Calculated properties

WC predicts that ordered In0.5Ga0.5AlSe3 (space group R3, no. 146) (uniaxially strained by +2% along [11-20]) has a strain energy per atom of 2.362 meV atom⁻¹ and a σ (uniaxial, tension positive) of 1.726 GPa.